Relaxed structures from a DFT study of these cases:
- interstitial O in V2N (P-31m)
- a neutral N vacancy in V2N (P-31m); the lowest of the inequivalent N sites
- O trapped at a vacancy of N in V2N (P-31m); the lowest of the inequivalent N sites
- a neutral V vacancy in V2N (P-31m)
- O trapped at a vacancy of V in V2N (P-31m)
- O migration by the interstitial mechanism in V2N (P-31m)

They can include metastable forms, forms that only their symmetry keeps from distorting, and reference structures, such as a clean host or a free molecule. Many lattices were held, and may come from another functional. Learned potentials proposed many of the starting structures, and made any amorphous part.

A supercell (36 N, 1 O and 72 V atoms), relaxed in r2SCAN:
109
Lattice="-4.8884 8.4669 4.5249 4.8884 8.4669 -4.5249 -9.7768 0 -4.5249" pbc="T T T"
V -3.233 8.444 -7.965
V -5.737 9.882 -8.001
V -5.711 7.033 -7.948
N -4.878 5.65 -6.787
N -7.327 7.063 -6.786
N -2.443 7.056 -6.787
V -4.061 9.894 -5.713
V -6.51 11.27 -5.713
V -6.5 5.673 -5.637
V -4.068 7.06 -5.636
V -6.545 8.474 -5.629
V -1.658 8.469 -5.632
N -7.321 4.243 -4.541
N -2.456 4.243 -4.506
N -9.771 8.47 -4.524
N -4.889 8.502 -4.525
N -0.006 8.47 -4.523
O -4.888 11.289 -4.524
N -7.303 12.682 -4.524
N -2.476 12.683 -4.524
V -8.134 2.79 -3.476
V -10.572 4.262 -3.476
V -5.708 1.425 -3.417
V -3.274 2.808 -3.401
V -5.681 4.237 -3.42
V -0.798 4.237 -3.407
V -8.141 5.678 -3.438
V -3.277 5.673 -3.409
V 1.624 5.665 -3.404
V -10.601 7.046 -3.416
V -0.825 7.044 -3.416
V -5.709 7.059 -3.413
V -8.119 8.469 -3.416
V -3.232 8.474 -3.421
V 1.643 8.463 -3.415
V -10.596 9.892 -3.417
V -0.83 9.901 -3.414
V -8.154 11.262 -3.419
V 1.598 11.277 -3.438
V -10.557 12.701 -3.412
V -0.817 12.692 -3.412
V -8.14 14.114 -3.412
V -3.28 14.13 -3.421
V -5.715 15.497 -3.417
V -5.715 9.895 -3.336
V -3.266 11.269 -3.338
V -5.683 12.702 -3.336
N -9.777 2.823 -2.414
N -7.329 1.402 -2.287
N -2.45 1.407 -2.262
N -4.898 2.822 -2.26
N 0 2.822 -2.262
N -9.772 5.652 -2.287
N -4.899 5.651 -2.261
N 0.001 5.651 -2.262
N -12.217 7.047 -2.262
N -7.333 7.056 -2.262
N -2.45 7.064 -2.262
N -12.215 9.875 -2.262
N 2.436 9.879 -2.287
N -9.768 11.29 -2.263
N 0 11.288 -2.262
N 0 14.099 -2.263
N -2.45 15.514 -2.263
N -7.336 9.87 -2.237
N -2.435 9.878 -2.236
N -4.894 14.119 -2.236
N -4.887 11.289 -2.109
V -8.983 4.238 -1.187
V -4.069 1.426 -1.106
V -6.512 2.794 -1.103
V -1.624 2.805 -1.116
V -4.108 4.233 -1.114
V 0.797 4.237 -1.115
V -6.526 5.647 -1.111
V -11.387 5.664 -1.103
V -1.624 5.665 -1.122
V -8.95 7.031 -1.11
V -4.065 7.033 -1.1
V 0.825 7.044 -1.107
V -6.543 8.446 -1.086
V -11.422 8.464 -1.107
V -1.643 8.463 -1.107
V -8.958 9.891 -1.109
V 0.831 9.901 -1.108
V -11.391 11.273 -1.119
V -1.598 11.277 -1.085
V -8.985 12.704 -1.101
V 0.815 12.693 -1.111
V -6.524 14.144 -1.084
V -1.615 14.129 -1.103
V -4.064 15.512 -1.106
V -4.039 9.881 -1.048
V -6.531 11.257 -1.047
V -4.095 12.728 -1.048
N -2.459 4.238 -0.017
N -9.777 8.46 0
N -4.891 8.451 0.019
N -2.43 12.705 0.018
V -3.275 5.663 1.101
V -5.72 7.026 1.115
V -8.132 8.464 1.107
V -3.238 8.461 1.122
V -5.715 9.891 1.118
V -3.264 11.272 1.117
V -4.058 7.026 3.41
V -6.538 8.461 3.403
V -4.062 9.89 3.408
N -4.886 8.451 4.507

A supercell (36 N, 1 O and 72 V atoms), relaxed in r2SCAN:
109
Lattice="-4.8884 8.4669 4.5249 4.8884 8.4669 -4.5249 -9.7768 0 -4.5249" pbc="T T T"
V -5.712 7.03 -7.95
V -3.229 8.45 -7.965
V -5.729 9.844 -8.007
N -7.327 7.061 -6.787
V -4.095 9.862 -5.681
V -6.519 11.316 -5.679
V -6.5 5.669 -5.638
V -4.062 7.047 -5.635
V -6.549 8.471 -5.632
V -1.658 8.472 -5.633
N -7.317 4.244 -4.547
N -2.455 4.24 -4.509
N -9.771 8.466 -4.525
N -4.89 8.477 -4.521
N -0.002 8.469 -4.524
N -4.889 11.287 -4.55
N -7.321 12.694 -4.518
N -2.454 12.69 -4.518
V -8.106 2.811 -3.479
V -10.606 4.271 -3.481
V -5.715 1.425 -3.416
V -3.274 2.806 -3.404
V -5.679 4.234 -3.422
V -0.799 4.235 -3.408
V -8.149 5.673 -3.437
V -3.274 5.669 -3.413
V 1.625 5.664 -3.407
V -10.597 7.035 -3.414
V -5.713 7.048 -3.417
V -0.822 7.042 -3.419
V -8.121 8.467 -3.416
V -3.229 8.473 -3.417
V 1.65 8.469 -3.414
V -10.597 9.889 -3.421
V -5.686 9.902 -3.356
V -0.828 9.897 -3.415
V -8.155 11.258 -3.413
V -3.291 11.286 -3.357
V 1.604 11.27 -3.437
V -10.56 12.698 -3.414
V -5.688 12.669 -3.356
V -0.806 12.691 -3.414
V -8.146 14.12 -3.413
V -3.281 14.13 -3.414
V -5.713 15.497 -3.417
O -9.777 2.82 -2.434
N -7.344 1.405 -2.275
N -4.897 2.819 -2.261
N -9.768 5.632 -2.275
N -4.897 5.649 -2.263
N 0.002 5.649 -2.264
N -12.215 7.046 -2.262
N -7.334 7.053 -2.264
N -2.447 7.061 -2.265
N -12.214 9.873 -2.265
N 2.45 9.889 -2.276
N -9.769 11.287 -2.265
N 0.003 11.285 -2.263
N -9.767 14.113 -2.263
N -0.001 14.098 -2.264
N -7.33 15.523 -2.264
N -2.449 15.514 -2.266
N -7.329 9.868 -2.246
N -2.438 9.882 -2.246
N -4.897 14.111 -2.245
N -4.888 11.287 -2.098
V -8.937 4.219 -1.155
V -4.068 1.422 -1.107
V -6.507 2.789 -1.104
V -1.624 2.801 -1.121
V -4.104 4.234 -1.116
V 0.798 4.237 -1.121
V -11.384 5.668 -1.104
V -6.518 5.655 -1.109
V -1.621 5.665 -1.125
V -8.953 7.025 -1.111
V -4.063 7.033 -1.102
V 0.825 7.043 -1.108
V -6.543 8.446 -1.09
V -11.419 8.462 -1.108
V -1.641 8.462 -1.111
V -8.957 9.888 -1.112
V -4.035 9.881 -1.051
V 0.838 9.898 -1.109
V -11.39 11.269 -1.122
V -6.53 11.252 -1.051
V -1.599 11.274 -1.089
V -8.984 12.7 -1.102
V -4.097 12.727 -1.051
V 0.803 12.693 -1.108
V -6.521 14.142 -1.088
V -1.617 14.128 -1.104
V -4.064 15.51 -1.109
N -2.463 4.238 -0.024
N -9.777 8.46 0
N -4.889 8.451 0.016
N -2.431 12.704 0.015
V -3.274 5.662 1.1
V -5.718 7.027 1.112
V -8.131 8.463 1.103
V -3.236 8.459 1.12
V -5.713 9.888 1.116
V -3.263 11.271 1.116
N -7.338 9.873 2.261
N -4.887 11.288 2.26
V -4.06 7.026 3.407
V -6.54 8.46 3.399
V -4.06 9.888 3.401
N -4.884 8.445 4.501

A supercell (36 N, 1 O and 72 V atoms), relaxed in r2SCAN:
109
Lattice="-4.8884 8.4669 4.5249 4.8884 8.4669 -4.5249 -9.7768 0 -4.5249" pbc="T T T"
V -3.217 8.456 -7.958
V -5.715 7.04 -7.941
V -5.691 9.853 -7.875
N -4.888 5.651 -6.788
N -7.334 7.056 -6.784
V -4.051 9.854 -5.712
V -6.55 11.281 -5.715
V -6.514 5.665 -5.634
V -4.066 7.051 -5.639
V -6.556 8.461 -5.62
V -1.638 8.459 -5.64
O -4.889 11.29 -4.655
N -7.337 4.239 -4.524
N -2.459 4.242 -4.524
N -4.896 8.483 -4.525
N -0.002 8.464 -4.525
N -7.315 12.697 -4.524
N -2.457 12.685 -4.524
N -9.776 2.822 -4.391
V -5.7 1.421 -3.413
V -3.277 2.81 -3.415
V -10.62 4.234 -3.351
V -5.683 4.231 -3.415
V -0.796 4.254 -3.447
V -8.158 5.686 -3.432
V -3.272 5.668 -3.415
V 1.627 5.667 -3.417
V -0.823 7.04 -3.408
V -10.601 7.055 -3.411
V -5.712 7.05 -3.414
V -8.126 8.474 -3.423
V -3.234 8.471 -3.426
V 1.636 8.459 -3.411
V -10.6 9.892 -3.409
V -5.713 9.896 -3.376
V -0.831 9.892 -3.42
V -8.155 11.266 -3.425
V -3.27 11.269 -3.377
V 1.599 11.259 -3.432
V -10.562 12.7 -3.417
V -5.681 12.702 -3.377
V -0.808 12.694 -3.412
V -8.146 14.121 -3.413
V -3.276 14.13 -3.427
V -5.707 15.501 -3.422
V -8.132 2.846 -3.35
N -7.311 1.4 -2.271
N -2.443 1.42 -2.263
N -4.889 2.82 -2.258
N -4.894 5.642 -2.262
N 0.007 5.638 -2.263
N -9.779 5.669 -2.271
N -12.22 7.056 -2.259
N -7.332 7.058 -2.269
N -2.446 7.056 -2.261
N -7.33 9.874 -2.255
N -2.442 9.881 -2.254
N 2.423 9.864 -2.271
N -9.776 11.29 -2.262
N -0.002 11.289 -2.268
N -4.893 14.113 -2.254
N -7.331 15.522 -2.268
N -2.445 15.522 -2.261
N -4.888 11.29 -2.16
V -8.955 4.268 -1.187
V -4.057 1.423 -1.105
V -6.495 2.792 -1.094
V -1.593 2.821 -1.13
V -4.093 4.226 -1.111
V 0.797 4.203 -1.13
V -11.392 5.679 -1.095
V -6.519 5.652 -1.114
V -1.615 5.661 -1.105
V -4.062 7.03 -1.107
V 0.816 7.035 -1.107
V -8.951 7.052 -1.116
V -11.425 8.475 -1.107
V -6.539 8.454 -1.107
V -1.649 8.467 -1.112
V -8.952 9.894 -1.114
V -4.051 9.883 -1.079
V 0.811 9.888 -1.116
V -11.398 11.267 -1.103
V -6.526 11.266 -1.078
V -1.608 11.277 -1.107
V -8.988 12.702 -1.109
V -4.089 12.719 -1.079
V 0.806 12.696 -1.112
V -6.52 14.136 -1.106
V -1.615 14.134 -1.11
V -4.065 15.506 -1.11
N -2.447 4.226 0
N -4.889 8.449 0.001
N -14.658 8.469 0
N -9.773 8.468 -0.001
N -0.003 8.469 -0.001
N -2.429 12.709 0
V -3.268 5.663 1.107
V -5.718 7.032 1.111
V -8.131 8.468 1.116
V -3.239 8.458 1.11
V -5.73 9.883 1.078
V -3.251 11.263 1.079
N -4.888 11.289 2.141
N -4.883 5.641 2.262
N -2.452 9.876 2.262
V -4.058 7.044 3.414
V -6.54 8.471 3.421
V -4.09 9.91 3.395

A supercell (36 N, 1 O and 72 V atoms), relaxed in r2SCAN:
109
Lattice="-4.8884 8.4669 4.5249 4.8884 8.4669 -4.5249 -9.7768 0 -4.5249" pbc="T T T"
V -5.712 7.036 -7.937
V -3.238 8.456 -7.947
V -5.705 9.843 -7.947
N -7.322 9.88 -6.784
O -4.887 11.257 -6.788
V -6.508 5.667 -5.628
V -4.064 7.037 -5.639
V -6.538 8.457 -5.629
V -1.655 8.479 -5.633
V -4.072 9.844 -5.627
V -6.53 11.26 -5.602
N -7.335 4.233 -4.528
N -2.459 4.226 -4.524
N -9.769 8.463 -4.524
N -4.887 8.457 -4.516
N 0 8.483 -4.525
N -7.329 12.7 -4.521
N -9.781 5.642 -4.389
V -5.722 1.422 -3.414
V -8.133 2.793 -3.449
V -3.273 2.801 -3.415
V -5.684 4.236 -3.413
V -0.796 4.213 -3.446
V -3.277 5.658 -3.414
V 1.639 5.669 -3.447
V -5.701 7.043 -3.407
V -0.84 7.051 -3.446
V -8.106 8.473 -3.431
V -3.239 8.464 -3.406
V 1.656 8.479 -3.416
V -10.602 9.891 -3.417
V -5.708 9.901 -3.417
V -0.825 9.899 -3.415
V -8.149 11.273 -3.409
V -3.275 11.269 -3.421
V 1.627 11.269 -3.417
V -10.565 12.698 -3.418
V -5.681 12.732 -3.392
V -0.801 12.705 -3.416
V -8.156 14.132 -3.419
V -3.294 14.111 -3.394
V -5.685 15.492 -3.394
V -10.621 4.237 -3.344
V -8.137 5.623 -3.345
V -10.581 7.078 -3.346
N 0.002 5.645 -2.384
N -7.343 1.412 -2.266
N -2.446 1.412 -2.262
N -4.895 2.824 -2.26
N -4.886 5.645 -2.254
N -2.441 7.046 -2.261
N -7.317 7.064 -2.262
N 2.438 7.057 -2.263
N -12.221 9.877 -2.259
N -7.331 9.877 -2.266
N -2.443 9.878 -2.262
N -9.777 11.283 -2.263
N -4.895 11.294 -2.26
N 0.008 11.291 -2.264
N -9.776 14.108 -2.263
N -7.324 15.525 -2.262
N -2.447 15.514 -2.264
N -4.889 14.112 -2.141
V -8.933 4.238 -1.183
V -11.416 5.624 -1.177
V -8.973 7.078 -1.179
V -4.063 1.434 -1.106
V -6.517 2.804 -1.11
V -1.612 2.803 -1.106
V -4.087 4.238 -1.109
V 0.796 4.266 -1.133
V -1.592 5.644 -1.131
V -6.49 5.675 -1.093
V -4.053 7.042 -1.101
V 0.799 7.024 -1.131
V -11.446 8.473 -1.096
V -6.525 8.472 -1.114
V -1.651 8.463 -1.102
V -8.95 9.892 -1.109
V -4.065 9.893 -1.113
V 0.834 9.887 -1.112
V -11.403 11.272 -1.114
V -6.516 11.266 -1.106
V -1.615 11.267 -1.111
V -8.987 12.698 -1.108
V -4.09 12.68 -1.079
V 0.795 12.703 -1.109
V -6.527 14.137 -1.078
V -1.611 14.125 -1.111
V -4.048 15.518 -1.079
N -9.771 5.642 -0.135
N -7.337 4.239 -0.003
N -2.44 4.24 0.003
N -9.784 8.464 -0.001
N -4.888 8.47 0.001
N -2.429 12.692 -0.002
V -3.285 5.675 1.094
V -5.722 7.042 1.103
V -8.124 8.464 1.103
V -3.251 8.471 1.116
V -5.711 9.893 1.115
V -3.261 11.265 1.106
N -4.889 5.644 2.255
N -2.459 7.063 2.262
N -4.88 11.295 2.26
V -4.076 7.045 3.405
V -6.536 8.465 3.404
V -4.069 9.9 3.415
N -4.889 8.457 4.516

A supercell (35 N, 1 O and 72 V atoms), relaxed in r2SCAN:
108
Lattice="-4.8884 8.4669 4.5249 4.8884 8.4669 -4.5249 -9.7768 0 -4.5249" pbc="T T T"
V -5.722 7.022 -7.939
V -3.219 8.467 -7.94
V -5.722 9.911 -7.939
N -4.891 5.645 -6.784
N -7.33 7.054 -6.784
N -2.444 7.058 -6.784
N -7.331 9.88 -6.784
N -2.444 9.875 -6.784
N -4.891 11.288 -6.784
V -6.507 5.663 -5.625
V -4.064 7.039 -5.63
V -6.537 8.467 -5.63
V -1.651 8.467 -5.625
V -4.064 9.895 -5.63
V -6.507 11.271 -5.625
N -7.334 4.231 -4.521
N -2.444 4.233 -4.524
N -4.888 8.467 -4.521
N 0.002 8.466 -4.521
N -7.334 12.702 -4.521
V -5.715 1.428 -3.419
V -8.159 2.802 -3.414
V -3.271 2.803 -3.419
V -10.57 4.232 -3.419
V -5.682 4.232 -3.415
V -0.793 4.234 -3.419
V -8.159 5.662 -3.415
V -3.269 5.662 -3.417
V 1.62 5.663 -3.419
V -10.602 7.036 -3.419
V -5.715 7.035 -3.418
V -0.824 7.036 -3.415
V -8.126 8.466 -3.417
V -3.236 8.467 -3.417
V 1.653 8.466 -3.414
V -10.602 9.897 -3.419
V -5.715 9.898 -3.417
V -0.824 9.896 -3.415
V -8.159 11.271 -3.415
V -3.269 11.271 -3.417
V 1.62 11.27 -3.419
V -10.57 12.701 -3.419
V -5.682 12.701 -3.415
V -0.793 12.699 -3.419
V -8.159 14.131 -3.414
V -3.271 14.13 -3.419
V -5.715 15.505 -3.419
N -4.889 2.819 -2.262
N -9.779 5.643 -2.262
N -4.888 5.644 -2.262
N 0.002 5.643 -2.262
N -7.333 7.055 -2.262
N -2.444 7.055 -2.262
N -7.333 9.878 -2.262
N -2.443 9.878 -2.261
N -9.779 11.29 -2.262
N -4.888 11.29 -2.262
N 0.003 11.29 -2.262
N -4.889 14.114 -2.262
V -4.062 1.429 -1.105
V -6.506 2.803 -1.105
V -1.618 2.803 -1.111
V -8.984 4.234 -1.105
V -4.095 4.231 -1.109
V 0.793 4.232 -1.105
V -11.396 5.663 -1.106
V -6.507 5.662 -1.106
V -1.617 5.662 -1.108
V -8.953 7.036 -1.108
V -4.062 7.035 -1.106
V 0.825 7.036 -1.105
V -11.428 8.467 -1.111
V -6.541 8.466 -1.106
V -1.651 8.467 -1.106
V -8.953 9.897 -1.108
V -4.062 9.898 -1.105
V 0.825 9.897 -1.105
V -11.396 11.27 -1.106
V -6.507 11.271 -1.106
V -1.617 11.271 -1.108
V -8.984 12.7 -1.105
V -4.095 12.702 -1.108
V 0.794 12.701 -1.105
V -6.506 14.13 -1.105
V -1.618 14.131 -1.111
V -4.062 15.505 -1.105
N -7.333 4.233 0.001
N -2.443 4.231 -0.003
N -9.779 8.466 -0.003
N -4.888 8.466 -0.002
N 0 8.466 0.001
N -2.443 12.702 -0.003
O 0 16.932 0
V -3.27 5.662 1.101
V -5.713 7.038 1.106
V -8.126 8.466 1.101
V -3.239 8.466 1.106
V -5.713 9.895 1.106
V -3.269 11.27 1.101
N -4.886 5.645 2.26
N -7.333 7.058 2.26
N -2.446 7.053 2.26
N -7.333 9.875 2.26
N -2.446 9.88 2.26
N -4.886 11.288 2.26
V -4.055 7.021 3.416
V -6.557 8.467 3.415
V -4.056 9.911 3.415

A supercell (35 N, 1 O and 72 V atoms), relaxed in r2SCAN:
108
Lattice="-4.8884 8.4669 4.5249 4.8884 8.4669 -4.5249 -9.7768 0 -4.5249" pbc="T T T"
N -4.891 8.469 -9.043
V -5.714 7.035 -7.939
V -3.238 8.468 -7.936
V -5.714 9.896 -7.941
N -4.89 5.641 -6.785
N -2.444 7.055 -6.784
N -2.445 9.878 -6.785
V -6.508 5.661 -5.63
V -4.064 7.036 -5.632
V -6.54 8.465 -5.633
V -1.651 8.466 -5.629
V -4.066 9.896 -5.633
V -6.508 11.268 -5.629
N -7.334 4.231 -4.524
N -4.89 8.466 -4.526
N 0.001 8.466 -4.524
N -7.335 12.694 -4.517
V -5.715 1.429 -3.415
V -8.16 2.805 -3.415
V -3.271 2.803 -3.417
V -10.569 4.235 -3.419
V -5.684 4.232 -3.417
V -0.794 4.23 -3.418
V -8.165 5.663 -3.417
V -3.27 5.66 -3.419
V 1.619 5.66 -3.42
V -5.716 7.037 -3.419
V -0.825 7.036 -3.418
V -10.581 7.056 -3.431
V -8.126 8.466 -3.419
V -3.238 8.466 -3.421
V 1.651 8.464 -3.417
V -10.606 9.894 -3.419
V -5.714 9.896 -3.419
V -0.824 9.896 -3.417
V -8.159 11.268 -3.414
V -3.269 11.271 -3.418
V 1.619 11.268 -3.421
V -10.572 12.696 -3.418
V -5.681 12.699 -3.413
V -0.789 12.705 -3.419
V -8.16 14.128 -3.41
V -3.266 14.128 -3.416
V -5.713 15.5 -3.414
N -2.445 1.41 -2.262
N -9.779 2.824 -2.261
N -4.89 2.821 -2.262
N -4.891 5.644 -2.264
N 0.001 5.641 -2.265
N -9.789 5.65 -2.262
N -7.335 7.055 -2.263
N -2.445 7.054 -2.266
N 2.444 7.053 -2.263
N -7.332 9.876 -2.262
N -2.444 9.878 -2.265
N 2.444 9.877 -2.263
N -9.779 11.286 -2.262
N -4.888 11.287 -2.262
N 0.001 11.291 -2.264
N -4.887 14.111 -2.26
V -4.063 1.43 -1.105
V -6.509 2.804 -1.106
V -1.618 2.802 -1.11
V -8.989 4.238 -1.106
V -4.096 4.233 -1.111
V 0.794 4.229 -1.107
V -11.402 5.634 -1.092
V -6.511 5.662 -1.108
V -1.617 5.661 -1.114
V -8.954 7.034 -1.107
V -4.065 7.035 -1.112
V 0.825 7.035 -1.111
V -11.398 8.474 -1.095
V -6.541 8.466 -1.107
V -1.651 8.468 -1.114
V -8.951 9.895 -1.107
V -4.062 9.896 -1.109
V 0.826 9.896 -1.11
V -11.398 11.263 -1.106
V -6.507 11.269 -1.106
V -1.618 11.272 -1.11
V -8.983 12.697 -1.106
V -4.094 12.699 -1.108
V 0.791 12.702 -1.104
V -6.507 14.128 -1.105
V -1.612 14.13 -1.108
V -4.061 15.504 -1.106
N -7.333 4.234 0
N -2.443 4.228 -0.007
N -9.772 8.467 0.007
N -4.894 8.466 -0.006
N 0.003 8.47 -0.007
N -7.333 12.697 0
N -2.443 12.698 -0.001
V -3.263 5.633 1.095
V -5.712 7.034 1.108
V -8.124 8.466 1.107
V -3.267 8.473 1.095
V -5.715 9.895 1.107
V -3.268 11.262 1.105
N -4.878 5.649 2.263
N -7.331 7.055 2.263
O -2.445 7.054 2.263
N -2.444 9.864 2.262
N -4.886 11.286 2.262
V -4.085 7.056 3.431
V -6.54 8.466 3.42
V -4.06 9.894 3.419

A supercell (36 N, 1 O and 71 V atoms), relaxed in r2SCAN:
108
Lattice="-4.8884 8.4669 4.5249 4.8884 8.4669 -4.5249 -9.7768 0 -4.5249" pbc="T T T"
V -5.692 7.048 -7.973
V -3.268 8.452 -7.929
V -5.706 9.906 -7.926
N -4.88 5.646 -6.774
N -7.308 7.058 -6.807
N -7.323 9.89 -6.783
N -2.46 9.868 -6.788
N -2.446 7.067 -6.65
V -6.506 5.657 -5.644
V -4.08 7.025 -5.579
V -6.536 8.471 -5.635
V -1.648 8.491 -5.59
V -4.072 9.91 -5.62
V -6.514 11.307 -5.633
N -7.357 12.763 -4.555
N -7.327 4.227 -4.531
N -2.442 4.217 -4.508
N -4.898 8.479 -4.512
N 0.012 8.47 -4.514
V -10.544 7.009 -3.496
V -5.721 1.426 -3.421
V -8.158 2.795 -3.418
V -3.273 2.787 -3.414
V -10.564 4.22 -3.442
V -5.683 4.232 -3.421
V -0.785 4.224 -3.407
V -8.136 5.655 -3.412
V -3.269 5.657 -3.412
V 1.623 5.659 -3.425
V -5.716 7.042 -3.407
V -0.822 7.041 -3.41
V -8.117 8.475 -3.421
V -3.245 8.472 -3.408
V 1.666 8.471 -3.416
V -10.592 9.908 -3.432
V -5.723 9.914 -3.42
V -0.823 9.893 -3.403
V -8.158 11.3 -3.428
V -3.274 11.276 -3.419
V 1.621 11.268 -3.428
V -10.56 12.713 -3.421
V -5.691 12.719 -3.432
V -0.797 12.671 -3.429
V -3.266 14.138 -3.409
V -5.735 15.505 -3.365
V -8.13 14.13 -3.319
N -9.776 2.832 -2.256
N -4.891 2.819 -2.264
N -9.756 5.636 -2.288
N -4.893 5.641 -2.265
N 0.003 5.644 -2.264
N -7.332 7.061 -2.257
N -2.443 7.057 -2.266
N -7.339 9.889 -2.265
N -2.449 9.884 -2.261
N -9.778 11.291 -2.267
N -4.895 11.297 -2.268
N 0.003 11.284 -2.261
N -4.88 14.12 -2.251
V -11.4 5.7 -1.215
V -11.429 8.416 -1.176
V -4.062 1.431 -1.104
V -6.516 2.809 -1.121
V -1.619 2.799 -1.115
V -8.986 4.235 -1.107
V -4.102 4.231 -1.106
V 0.797 4.232 -1.104
V -6.508 5.663 -1.099
V -1.615 5.666 -1.108
V -8.949 7.038 -1.107
V -4.066 7.04 -1.124
V 0.84 7.045 -1.134
V -6.542 8.47 -1.104
V -1.64 8.472 -1.118
V -8.966 9.884 -1.113
V -4.07 9.897 -1.113
V 0.842 9.905 -1.11
V -11.393 11.255 -1.11
V -6.505 11.267 -1.108
V -1.625 11.27 -1.103
V -8.984 12.677 -1.088
V -4.079 12.699 -1.118
V 0.764 12.72 -1.148
V -6.487 14.108 -1.067
V -1.582 14.13 -1.11
V -4.037 15.498 -1.083
N -7.337 4.233 -0.001
N -2.448 4.234 -0.009
O -12.239 7.042 -0.019
N -14.654 8.463 -0.006
N -9.792 8.456 0.006
N -4.886 8.453 0.001
N 0.022 8.48 -0.021
N -2.44 12.701 0
V -3.196 8.454 1.05
V -3.28 5.652 1.129
V -5.701 6.989 1.097
V -8.137 8.449 1.119
V -5.705 9.873 1.118
V -3.264 11.267 1.118
N -2.392 7.062 2.083
N -4.886 5.651 2.254
N -7.301 7.059 2.279
N -7.332 9.864 2.262
N -2.45 9.855 2.263
N -4.881 11.279 2.266
V -6.512 8.473 3.438
V -4.074 9.89 3.435
